DFT results

NaZnAlS3 (Cc) was studied in r²SCAN, where its mass density equals 2.67 g/cm^3, its energy relative to the most stable decomposition products equals 29 meV/atom and its atomization energy per atom equals 3.75 eV atom⁻¹.
zinc germanium nitride (I-42d) was studied in r2SCAN+rVV10, where its B0 equals 192 GPa.
Within HSE06, ordered CdSe0.25S0.75 (P-43m) is found to have a magnetic moment of 0.00 μ_B/atom.
praseodymium borate (P-1) was studied in HSE06, where its cell volume per atom equals 12.8 Å^3/atom.
Ga6GeAs4TeSe4 (P1) was studied in r²SCAN, where its G-modulus equals 31 GPa and its Young's modulus equals 77 GPa.
Within r²SCAN, CaPd3Ti4O12 (Im-3) is found to have a mass density of 5.86 g/cm^3, an energy relative to the most stable decomposition products of 80 meV/atom and an atomization energy per atom of 5.81 eV atom⁻¹.
ZnZr6Cl12 (R-3) was studied in HSE06, where its computed Eg equals 1.20 eV.
Within r²SCAN, CsInHf7O16 (001) (P1) is found to have a surface energy σ of 0.84 J/m^2.
Within r2SCAN+rVV10, NaInSb4 (F222) is found to have a cell volume per atom of 34.1 Å^3/atom.
Within Boltzmann equation in PET-OMat, on a structure that the potential relaxed and DFT didn't, lithium hexafluoromanganate(IV) (P4_2/mnm) (temperature: 300) is found to have an average phonon linewidth-to-frequency ratio at room temperature from the Boltzmann transport equation with a machine-learned interatomic potential of 8.07 %.
Ti3Ta3N7 (R3) was studied in r²SCAN, where its B0 equals 274 GPa.
ScTiH3 (P4/nmm) was studied in r²SCAN, where its mass density equals 3.40 g/cm^3, its energy relative to the most stable decomposition products equals 53 meV/atom, its atomization energy per atom equals 3.71 eV atom⁻¹ and its density of states at the Fermi level equals 0.34 per eV per atom.